We ran r2SCAN on Ga5PAs4 (space group Imm2) (using the In5PAs4 cell parameters) and found that its average nearest-neighbor distance is 2.604 Å and its mean bond length between the Ga site and its 4 nearest neighbours is 2.628 Å.
When Ni2AgCuIn2 (space group P3m1) is calculated with EV93, the near-Fermi-level density of states (DOS, window half-width ≈ 0.2 eV) is 0.475 states/eV per atom.
When InGaAlBSb4 (space group I-4) is calculated with r2SCAN (remark: doubtful), the electron effective mass is 0.24 mₑ.
We ran r2SCAN on Pd3In (space group R-3m) and found that its theoretical energy gap is 0.0 eV.
We ran HSE06 on NiCr2SnO6 (space group R3) and found that its formation energy per atom is -1.9 eV/atom.
We ran LDA on Ca3In2O6 (space group I4/mmm) and found that its harmonic mean of the directional hole effective masses is 0.907 mₑ.
We ran MACE-MPA-0 (machine-learned potential) on Nb10FeRe (space group I4/mmm) and found that its cell volume per atom is 17 A^3/atom.
We ran QSGW on ZnAl2GeN4 (space group Pm) and found that its theoretical energy gap is 4.1 eV.
We ran BLYP on MgIn2Te4 (space group P-42m) (remark: doubtful) and found that its static dielectric constant is 13.
When Li2NaTa3O9 (space group P-3m1) is calculated with MACE-MPA-0 (machine-learned potential), the lowest optical-branch frequency at the BZ center (negative for an imaginary mode) is -99.52 1/cm.
When Sr3Zn2O5 (space group Immm) is calculated with MACE-MPA-0 (machine-learned potential), the G_VRH is 49.83 GPa, the Young's modulus (Voigt–Reuss–Hill average) is 127.6 GPa, the highest Gamma-point phonon wavenumber of the calculated cell is 492.0 1/cm, the Hill-averaged Poisson ratio is 0.281, the longitudinal wave velocity of the polycrystalline aggregate is 5.547 km/s and the transverse sound velocity v_t of the polycrystalline aggregate is 3.063 km/s.
When SrCu3Zn2 (space group P6/mmm) (on the lattice of SrRh3Zn2) is calculated with AM05, the near-Fermi-level density of states (DOS, window half-width ≈ 0.2 eV) is 0.359 states/eV per atom.
When AgBO2 (space group C2/c) is calculated with r²SCAN+rVV10, the lowest optical-branch frequency at the BZ center (negative for an imaginary mode) is 91.14 1/cm, the Tr(κ_L)/3 at 300 K is 17.30 W/m·K and the average lattice thermal conductivity of the isotopically pure crystal at 300 K is 17.57 W/m·K.
We ran rev-vdW-DF2 on ZrTiTe4 (space group C2/m) (-1.2% [100] uniaxial strain) and found that its near-Fermi-level density of states (DOS, window half-width ≈ 0.2 eV) is 0.419 states/eV per atom.
We ran MACE-MPA-0 (machine-learned potential) on K6Cd3O (space group C2/m) and found that its cell volume per atom is 42 A^3/atom.
We ran r2SCAN on Y3PdAg2 (space group P-3m1) (using the Y3PdZn2 cell parameters) and found that its near-Fermi-level density of states (DOS, window half-width ≈ 0.2 eV) is 0.604 states/eV per atom.
When Zr4CN (space group Cmmm) (-1% biaxial strain in the (010) plane) is calculated with PBEsol, the cell volume per atom is 16 A^3/atom.
We ran r²SCAN0 on Na4ZnAs2 (space group R-3m) (biaxial ε_∥ = -1.6%, (0001) plane) and found that its theoretical smallest direct gap is 2.261 eV.
We ran PBEsol on KNaCa2Br6 (space group R3) (using the KNaSr2Br6 cell parameters) (remark: without LO-TO splitting) and found that its ω_max(Γ) is 186 1/cm.
We ran LDA on ScPS4 (space group P-1) and found that its theoretical energy gap is 1.4 eV.
We ran PBEsol on NaCuZnSnSe4 (space group I-4) and found that its lowest optical-branch frequency at the BZ center (negative for an imaginary mode) is 42.96 1/cm.
We ran HSE06 on Al3BN2Sb2 (space group Cm) and found that its theoretical energy gap is 0.0 eV.
We ran PBEsol on Mg5Ag3 (space group Cmmm) and found that its cell volume per atom is 19 A^3/atom.
We ran r2SCAN on Mg2RuCd (space group Imm2) and found that its formation energy per atom is 0.0 eV/atom.
We ran PBEsol+SOC on TiCo2Al2 (space group I4/mmm) and found that its net spin moment is 0.5 μ_B/atom.
When CrNi2 (space group P63/mmc) (on the lattice of CrRh2) is calculated with PBEsol (remark: without LO-TO splitting), the ω_max(Γ) is 231 1/cm.
When In3Al (space group Cmmm) is calculated with optPBE-vdW, the near-Fermi-level density of states (DOS, window half-width ≈ 0.2 eV) is 0.461 states/eV per atom.
When Be4Te3Se (space group Amm2) (+3% biaxial strain in the (010) plane) is calculated with mBJ, the theoretical energy gap is 2.3 eV.
When Li2TiN2 (space group P-3m1) (+1.2% [1-100] uniaxial strain) is calculated with LDA+U, the lowest optical-branch frequency at the BZ center (negative for an imaginary mode) is 199.7 1/cm, the average electronic part of the relative permittivity is 8.566 and the direction-averaged n(0) is 2.927.
In experiments on PtB (P63/mmc), the density is 17.253 g/cm³ (X-ray). When PtB (space group I41/amd) is calculated with r2SCAN, the mass density is 15.68 g cm⁻³, the average nearest-neighbor distance is 2.016 Å, the a-axis lattice constant is 3.435 Å, the unit cell dimension c is 14.79 Å and the mean bond length between the Pt site and its 7 nearest neighbours is 2.433 Å.
When ellisite (Tl3AsS3) (using the Tl3SbS3 cell parameters) is calculated with LDA, the theoretical smallest direct gap is 0.655 eV.
We ran LDA on chalcopyrite MgGeP2 and found that its cell volume per atom is 21 A^3/atom.